DFT results

YCuOS (R-3m)
functional: r2SCAN meta-GGA
theoretical density: 5.412 g/cm3
mean distance to the closest neighbouring atom: 2.310 Å
lattice constant a: 3.797 Å
c-axis lattice parameter: 29.57 Å
Cu-site bond length averaged over the 7 nearest neighbours: 2.495 Å

MgBeGe2As4 (I-4)
functional: PET-OMAD-S (machine-learned potential)
formation energy from the elements: -0.2 eV atom⁻¹

In4AlAs2P3 (Imm2)
functional: DFT (PBEsol)
electron effective mass: 0.05 m₀

T′-phase lanthanum cuprate, -2% biaxial strain in the (001) plane
functional: r2SCAN meta-GGA
ρ(300 K): 19 μΩ·cm